compound & case & functional & remark & result \\
\hline
H-covered Si(110) & reaction SiH4(g) + H* → SiH3* + H2(g) (exchange with a surface group; the molecule's Si atom gives one of its own H atoms to the leaving group, and takes the surface's) at a surface Si atom, 1.25 nm² cell & rev-vdW-DF2//r2SCAN+rVV10 & not checked against measurements & pre-reaction adsorption energy, negative when bound -0.15 eV; reaction energy ΔE, separated reactants → separated products -0.11 eV; ΔE_rxn from the separated reactants to the adsorbed products, prior to desorption -0.13 eV; energy needed to release the adsorbed product into the gas phase 0.02 eV \\
amorphous SiO2 surface bearing 4.1 OH per square nanometre & etch step (*O)3Si(OH) + HF(g) → (*O)2SiF(OH) + *OH (HF breaking the Si-O back bond), site with one Si atom initially bonded to four O atoms (1.60, 1.63, 1.64, 1.64 Å), 1.45 nm² surface cell & ωB97M-V//r2SCAN+rVV10 with a CCSD(T) cluster correction & not checked against measurements; one patch of a glass that a learned potential made; one site of one small amorphous model; the surface is metastable, as it has a lower form & binding energy of the reactant on the surface before reaction (negative if bound) -0.57 eV; energy change from the separated reactants to the product -1.09 eV \\